At the rev-vdW-DF2 level, a Cs substitutional on Ba in BaGe6 (#11) (on 1 of 4 sublattice sites) (remark: doubtful: it includes the strain energy of another functional's geometry) shows a substitution energy of 1.29 eV. According to DFT-r2SCAN, Pb substituting for Ag in CaYAgCu (F-43m) (1 in 8) (remark: doubtful) has a substitution energy of -0.92 eV. According to PET-OMat-S (machine-learned potential), an Au substitutional on Ag in SrPtAgGa2 (#67) (on 1 of 6 sublattice sites) has a substitution energy of -0.69 eV. According to MACE-MPA-0 (machine-learned potential), a Cu substitutional on Zn in ordered ZnSnP0.5Sb1.5 (#5) (on 1 of 8 sublattice sites) has a substitution energy of 0.41 eV.